Computed values

compound; space group; case; theory; remark; result
InGaScAlO6; Cm, #8; -; DFT-PBE; -; ΔH_mix relative to InGaAl2O6 (Cm) and InGaSc2O6 (Cm) 62.61 meV atom⁻¹
phenacite-type germanium nitride; -; O at the N position (O(N)) (site 2 of 2), site fraction 1/16; DFT-r2SCAN; doubtful: it includes the strain energy of another functional's geometry; ΔE_sub -0.3 eV